| Crystal | Symmetry | Case | Functional | Remark | Result |
|---|---|---|---|---|---|
| CoSi2 | I4/mcm | at 1.5 GPa | optB88-vdW | - | average DOS within approximately ±0.2 eV of the Fermi level 0.349 states/eV per atom |
| Y3RuNi2 | P4/mmm | - | DFT-r2SCAN | - | average DOS within approximately ±0.2 eV of the Fermi level 0.539 states/eV per atom |
| Ba2CoAgC | P4/mmm | at 1.5 GPa | HSE12s+SOC | doubtful: the cells may be in different spin or electronic states, so their differences needn't come from the stated change | average DOS within approximately ±0.2 eV of the Fermi level 0.539 states/eV per atom |
| TaNiAs | P63/mmc | - | DFT-PBEsol | - | average DOS within approximately ±0.2 eV of the Fermi level 0.438 states/eV per atom; arithmetic mean of the Voigt and Reuss shear moduli 75.00 GPa; Young's modulus (Voigt–Reuss–Hill average) 201.0 GPa; second-order elastic constant C11 340.3 GPa; second-order elastic constant C12 213.1 GPa; second-order elastic constant C13 147.7 GPa |
| Ni3AuSn2 | P6/mmm, #191 | - | HISS | - | average DOS within approximately ±0.2 eV of the Fermi level 0.393 states/eV per atom |
| Ni3S | Cmcm, #63 | +3% biaxial strain in the (001) plane | WC | - | average DOS within approximately ±0.2 eV of the Fermi level 1.107 states/eV per atom |
| PdSn2 | Fm-3m, #225 | - | r²SCAN-L | - | average DOS within approximately ±0.2 eV of the Fermi level 0.402 states/eV per atom; average vF 9.566 10⁵ m/s |
| Nb2CN | I41/amd, #141 | - | DFT-HSE06 | - | average DOS within approximately ±0.2 eV of the Fermi level 0.366 states/eV per atom |
| WPt3 | P63/mmc, #194 | - | AM05 | doubtful | average DOS within approximately ±0.2 eV of the Fermi level 0.571 states/eV per atom |
| SrAu2As2 | I4/mmm, #139 | - | DFT (LDA) | - | average DOS within approximately ±0.2 eV of the Fermi level 0.338 states/eV per atom |
| Sc2N | R-3m, #166 | - | DFT (LDA) | - | average DOS within approximately ±0.2 eV of the Fermi level 0.888 states/eV per atom; energy relative to the P63mc phase 3.41 meV/atom |
| Pd2AgZn | Fm-3m, #225 | - | HISS | - | average DOS within approximately ±0.2 eV of the Fermi level 0.123 states/eV per atom |